Calculated properties

perturbation theory (r2SCAN) gives orthorhombic Ge$_{2}$SeS in Pmc2$_{1}$, orthorhombic (temperature: 600, bands: hse06, carriers: holes, doping: 19) an electronic contribution to the dielectric constant as entered in AMSET of 11.8.
GGA-PBEsol gives rhombohedral Co$_{2}$PdSn$_{4}$ in R$\bar{3}$m, rhombohedral a shear modulus G of 50 GPa and a Young's modulus of 132 GPa.